DFT results

Ca2YN2 (R3m)
functional: r²SCAN
net spin moment: 0.00 μB per atom

Na2LiAs (P63/mmc)
functional: HSE
calculated E_g (direct): 1.14 eV

ordered Sr0.5Ca0.5Co2As2 (Cmmm)
functional: HSE
calculated E_g: 0.00 eV

sodium gallate (I-42d)
functional: r²SCAN
net spin moment: 0.00 μB per atom

Tl5BiO4 (P-1)
functional: r²SCAN
enthalpy of formation: -0.79 eV/atom

I-copper tungsten selenide
functional: HSE06+D3
enthalpy of formation: -0.27 eV/atom

ZrVTe (P4/nmm)
functional: r2SCAN+rVV10
density ρ: 6.57 g cm⁻³
decomposition energy (negative if stable): 204 meV atom⁻¹
E_coh: 4.99 eV/atom
total DOS at the Fermi energy: 0.30 per eV per atom

LiNiF4 (I41md)
functional: r2SCAN+U
average volume per atom: 10.2 Å³/atom